r2SCAN+rVV10 run on hydrogenated amorphous silicon carbonitride (a-SiCN:H, 39 at.% H, Si36N22C28H54 cell), reaction Si-C + NH3 → Si-NH2 + H-C of one molecule with one Si-C bond, at one 1.85 Å bond picked as typical, with the attacked Si bonded to 1 H, 1 N and 2 C, and the leaving C to 1 H and 3 Si at angles of 106°, 110° and 116° to the bond (remark: barely checked against measurements; the glass is a bond-switching model; other bonds change too; probably about 0.2 eV too low, to judge by coupled cluster on molecules) finished: ETS (vs. free gas + empty glass) = 2.86 eV, Ea (from the molecule's lowest state next to the bond) = 3.24 eV
r2SCAN on r2SCAN+rVV10 geometries run on amorphous Si2N2O, reaction Si-N + HBr → Si-Br + H-N of one molecule with one Si-N bond, at one 1.87 Å bond picked for a low product, with the attacked Si bonded to 1 O and 3 N, and the leaving N to 3 Si at angles of 89° and 153° to the bond (remark: barely checked against measurements; a learned potential made the glass; probably about 0.2 eV too low, to judge by coupled cluster on molecules) finished: ETS (vs. free gas + empty glass) = 2.18 eV, Ea (from the molecule's lowest state next to the bond) = 1.32 eV
ωB97M-V//r2SCAN+rVV10 run on a-Si3N4 surface bearing 4.3 NH2 groups and 4.3 NH groups per nm², reaction [C2H2N3]* + HfCp(NMe2)3 → NMe2* + [C2H2N3]Hf(C5H5)(NMe2)2 (HfCp(NMe2)3 = (cyclopentadienyl)tris(dimethylamido)hafnium) at a full inhibitor layer of 1,2,4-triazole (bound by triazole + NH2* → C2H2N3* + NH3; 3.4 per nm²), 1.16 nm² cell (remark: not checked against measurements; from a constrained structure, not a true saddle; its edge-sharing tetrahedra may be unusually reactive; one patch of a glass that a learned potential made; the slab has a lower form) finished: ΔETS (vs. separated reactants) = -0.06 eV, energy barrier with respect to the adsorbed state = 0.93 eV
HSE06-D3(BJ)//r2SCAN+rVV10 run on a-HfO2 with a surface OH coverage of 6.7 per nm², reaction [C2H5S]* + HfCl4 → Cl* + [C2H5S]HfCl3 at a full inhibitor layer of ethanethiol (bound by EtSH + OH* → C2H5S* + H2O; 3.3 per nm²), less one molecule per cell,, 1.19 nm² cell (remark: not checked against measurements; from a constrained structure, not a true saddle; one patch of a glass that a learned potential made; the true top may be higher) finished: ΔETS (vs. separated reactants) = -1.24 eV, energy barrier with respect to the adsorbed state = 1.13 eV
PBE0-D3(BJ) on r2SCAN+rVV10 geometries run on phosphosilicate glass with one P to eight Si (modelled as Si32P4O74), reaction Si-O + H2 → Si-H + H-O of one molecule with one Si-O bond, at one 1.63 Å bond picked for a low product, with the attacked Si bonded to 4 O, and the leaving O to 2 Si at an angle of 156° to the bond (remark: barely checked against measurements; the glass is a bond-switching model; probably about 0.2 eV too low, to judge by coupled cluster on molecules) finished: ETS (vs. free gas + empty glass) = 2.47 eV, Ea (from the molecule's lowest state next to the bond) = 2.27 eV
HSE06-D3(BJ)//r2SCAN+rVV10 run on methylated amorphous SiO2 with 2.8 Si-CH3/nm² and 1.4 OH/nm² (model of SiOCH), reaction Ru(tmm)(CO)3 → Ru(tmm)(CO)2* + CO (Ru(tmm)(CO)3 = tricarbonyl(trimethylenemethane)ruthenium) at a full inhibitor layer of acetic acid (bound by AcOH + OH* → C2H3O2* + H2O; 0.7 per nm²), 1.45 nm² cell (remark: not checked against measurements; an unconfirmed saddle; one patch of a glass that a learned potential made; the slab may have a lower form) finished: ΔETS (vs. separated reactants) = 1.19 eV, energy barrier with respect to the adsorbed state = 1.78 eV, change in transition-state energy on inhibition, inhibited minus uninhibited, most favourable site on each surface = 0.04 eV
rev-vdW-DF2//r2SCAN+rVV10 run on clean C54-TiSi2(001) surface, reaction HfCl4 → HfCl4* (between the inhibitors) at a full inhibitor layer of (dimethylamino)trimethylsilane (bound by SiMe3(NMe2) → SiC3H9* + C2H6N*; 1.3 per nm²), 1.57 nm² cell (remark: not checked against measurements; the inhibitors move aside, over an unknown barrier; the slab has a lower form; the top may be a constrained point on the way into the layer) finished: ΔETS (vs. separated reactants) = -0.55 eV, energy barrier with respect to the adsorbed state = 0.01 eV
r2SCAN+rVV10 run on clean Ru(0001) surface, reaction Ru(tmm)(CO)3 → Ru(tmm)(CO)2* + CO* (Ru(tmm)(CO)3 = tricarbonyl(trimethylenemethane)ruthenium) at a full inhibitor layer of 1,2,4-triazole (bound by triazole → C2H3N3*; 3.8 per nm²), less one molecule per cell,, 1.57 nm² cell (remark: not checked against measurements; the inhibitors move aside, over an unknown barrier; the top may be a constrained point on the way into the layer) finished: ΔETS (vs. separated reactants) = -0.85 eV, change in transition-state energy on inhibition, inhibited minus uninhibited, most favourable site on each surface = 3.09 eV
r2SCAN+rVV10 run on clean Cu(111) surface, reaction [C8H20NSi]* + HfCp(NMe2)3 → NMe2* + [C8H20NSi]Hf(C5H5)(NMe2)2* (HfCp(NMe2)3 = (cyclopentadienyl)tris(dimethylamido)hafnium) at a full inhibitor layer of butyl(dimethylamino)dimethylsilane (bound by SiMe2(nBu)(NMe2) → SiC8H20N* + ½ H2; 1.3 per nm²), 1.48 nm² cell (remark: not checked against measurements; a structure isn't fully relaxed; from a constrained structure, not a true saddle) finished: ΔETS (vs. separated reactants) = 1.90 eV, energy barrier with respect to the adsorbed state = 2.84 eV
r2SCAN on r2SCAN+rVV10 geometries run on amorphous MgAl2O4 network, reaction Mg-O + H2O → Mg-OH + H-O of one molecule with one Mg-O bond, at one 2.2 Å bond picked as typical, with the attacked Mg bonded to 5 O, and the leaving O to 2 Al and 2 Mg at angles of 90°, 95° and 106° to the bond (remark: barely checked against measurements; a learned potential made the glass; other bonds change too; probably about 0.2 eV too low, to judge by coupled cluster on molecules; the search is unsure in glasses with a metal) finished: ETS (vs. free gas + empty glass) = 1.38 eV, Ea (from the molecule's lowest state next to the bond) = 0.30 eV
HSE06-D3(BJ)//r2SCAN+rVV10 run on Al2O3 (amorphous, bare surface), reaction Hf(NMe2)4 → Hf(NMe2)3* + NMe2* (Hf(NMe2)4 = tetrakis(dimethylamido)hafnium) at a full inhibitor layer of (dimethylamino)trimethylsilane (bound by SiMe3(NMe2) → SiC4H12N* + CH3*; 0.9 per nm²), 1.11 nm² cell (remark: not checked against measurements; an unconfirmed saddle; one patch of a glass that a learned potential made) finished: ΔETS (vs. separated reactants) = 0.17 eV, energy barrier with respect to the adsorbed state = 1.47 eV
r2SCAN+rVV10 run on bare W(110), reaction HfI4 → HfI3* + I* at a full inhibitor layer of aniline (bound by aniline → C6H6N* + ½ H2; 2.0 per nm²), less one molecule per cell,, 1.48 nm² cell (remark: not checked against measurements; from a constrained structure, not a true saddle) finished: ΔETS (vs. separated reactants) = -4.75 eV, change in transition-state energy on inhibition, inhibited minus uninhibited, most favourable site on each surface = 0.45 eV
r2SCAN+rVV10 run on amorphous Ta2O5 with 4.7 OH per nm², reaction [C2H3O2]* + Ru(tmm)(CO)3 → [C2H3O2]Ru(tmm)(CO)2* + CO (Ru(tmm)(CO)3 = tricarbonyl(trimethylenemethane)ruthenium) at a full inhibitor layer of acetic acid (bound by AcOH + OH* → C2H3O2* + H2O; 3.9 per nm²), less one molecule per cell,, 1.27 nm² cell (remark: not checked against measurements; from a constrained structure, not a true saddle; one patch of a glass that a learned potential made; the slab has a lower form) finished: ΔETS (vs. separated reactants) = 0.77 eV, energy barrier with respect to the adsorbed state = 1.93 eV
r2SCAN+rVV10 run on Si52N56H16 model of Si-rich a-SiN:H with 13% hydrogen content, reaction Si-N + NH3 → Si-NH2 + H-N of one molecule with one Si-N bond, at one 1.83 Å bond picked for a low product, with the attacked Si bonded to 3 N and 1 Si, and the leaving N to 3 Si at angles of 114° and 125° to the bond (remark: barely checked against measurements; the glass is a bond-switching model; probably about 0.2 eV too low, to judge by coupled cluster on molecules) finished: ETS (vs. free gas + empty glass) = 0.63 eV, Ea (from the molecule's lowest state next to the bond) = 1.21 eV
r2SCAN+rVV10 run on amorphous InGaZnO4 with 6.9 OH per nm², reaction MoO2Cl2 → MoO2Cl* + Cl* at a full inhibitor layer of butanethiol (bound by BuSH + OH* → C4H9S* + H2O; 5.2 per nm²), less one molecule per cell,, 1.16 nm² cell (remark: not checked against measurements; one patch of a glass that a learned potential made; the slab has a lower form; the top may be a constrained point on the way into the layer) finished: ΔETS (vs. separated reactants) = -0.60 eV
rev-vdW-DF2//r2SCAN+rVV10 run on clean Si(001)-2×1, with one Ge atom in the nearest like top site that isn't bonded to the site, reaction PH3(g) → PH2* + H* (dissociative adsorption) at the two atoms of one dimer (bare Si and bare Si), 2.36 nm² cell (remark: r2SCAN+rVV10 missed its lab check on barriers) finished: relative energy of the transition state (zero = separated reactants) = -0.42 eV, reverse barrier = 1.70 eV
rev-vdW-DF2 on r2SCAN+rVV10 geometries run on amorphous GeSe2, reaction Se-Se + HF → Se-F + H-Se of one molecule with one Se-Se bond, mean over 2 typical bonds (remark: barely checked against measurements; a learned potential made the glass; probably about 0.2 eV too low, to judge by coupled cluster on molecules; many such bonds gave no path; at some sites the attacked bond doesn't fully break; at some sites a higher saddle may lie on the way) finished: ETS (vs. free gas + empty glass) = 1.63 eV, Ea (from the molecule's lowest state next to the bond) = 2.00 eV
rev-vdW-DF2 on r2SCAN+rVV10 geometries run on hydrogenated amorphous silicon carbide (SiC:H) with 42% H (modelled as Si40C44H60), reaction Si-C + HF → Si-F + H-C of one molecule with one Si-C bond, at one 1.9 Å bond picked for a low transition state, with the attacked Si bonded to 4 C, and the leaving C to 4 Si at angles of 86°, 121° and 122° to the bond (remark: barely checked against measurements; the glass is a bond-switching model; probably about 0.2 eV too low, to judge by coupled cluster on molecules) finished: ETS (vs. free gas + empty glass) = 0.54 eV, Ea (from the molecule's lowest state next to the bond) = 0.89 eV
rev-vdW-DF2//r2SCAN+rVV10 run on hydroxylated monoclinic ZrO2(-111), with 4.5 bridging OH per nm², reaction O-H* + HfCp(OMe)3 → O-Hf(C5H5)(OMe)2* + MeOH (HfCp(OMe)3 = (cyclopentadienyl)trimethoxohafnium), 1.33 nm² cell (remark: r2SCAN+rVV10 missed its lab check on barriers; a lower path may exist) finished: ΔETS (vs. separated reactants) = -1.96 eV
rev-vdW-DF2//r2SCAN+rVV10 run on a-TiO2 with a surface OH coverage of 4.1 per nm², reaction O-H* + MoO2Cl2 → O-MoO2Cl* + HCl at a full inhibitor layer of (dimethylamino)trimethylsilane (bound by SiMe3(NMe2) + H* → SiC3H9* + C2H7N; 3.4 per nm²), less one molecule per cell,, 1.46 nm² cell (remark: not checked against measurements; one patch of a glass that a learned potential made) finished: ΔETS (vs. separated reactants) = 0.02 eV, energy barrier with respect to the adsorbed state = 0.67 eV, change in transition-state energy on inhibition, inhibited minus uninhibited, most favourable site on each surface = 0.64 eV, reaction energy from the separated reactants to the adsorbed products = -0.37 eV, ΔEr for non-interacting reactants going to non-interacting products = -0.19 eV
r2SCAN+rVV10 run on clean Mo(110) surface, reaction [C4H9S]* + Mo(C6H6)2 → [C4H9S]Mo(C6H6)* + C6H6 at a full inhibitor layer of butanethiol (bound by BuSH → C4H9S* + ½ H2; 5.9 per nm²), 1.54 nm² cell (remark: not checked against measurements; a structure isn't fully relaxed; from a constrained structure, not a true saddle) finished: ΔETS (vs. separated reactants) = 6.49 eV, energy barrier with respect to the adsorbed state = 6.86 eV
HSE06-D3(BJ)//r2SCAN+rVV10 with a ωB97M-V cluster correction run on otherwise Cl-passivated Ge(001)-2×1 surface, reaction SiH4(g) → SiH3* + H* (dissociative adsorption) at the two atoms of one dimer (bare Ge and bare Ge), 2.56 nm² cell (remark: r2SCAN+rVV10 missed its lab check on barriers) finished: relative energy of the transition state (zero = separated reactants) = 0.19 eV, reverse barrier = 1.99 eV
ωB97M-V//r2SCAN+rVV10 run on HfF4 in amorphous form, ligand transfer F* + AlCl(CH3)2 → Cl* + AlF(CH3)2, which hands Cl to a top Hf atom (originally bonded to 6 F), 1.39 nm² cell (remark: r2SCAN+rVV10 missed its lab check on barriers; a barrierless path may exist; a lower path may exist; much of the barrier may be the way back from a partly reacted state; one site of one small amorphous model) finished: apparent activation barrier relative to the separated reactants = -0.85 eV, transition-state energy relative to the adsorbed products = 0.68 eV
r2SCAN+rVV10 run on amorphous SiOCN with 11% H (modelled as Si40O40N18C10H14), reaction Si-N + HF → Si-F + H-N of one molecule with one Si-N bond, at one 1.72 Å bond picked as typical, with the attacked Si bonded to 2 O and 2 N, and the leaving N to 3 Si at angles of 122° and 127° to the bond (remark: barely checked against measurements; the glass is a bond-switching model; probably about 0.2 eV too low, to judge by coupled cluster on molecules; the attacked bond doesn't fully break) finished: ETS (vs. free gas + empty glass) = 0.88 eV, Ea (from the molecule's lowest state next to the bond) = 1.35 eV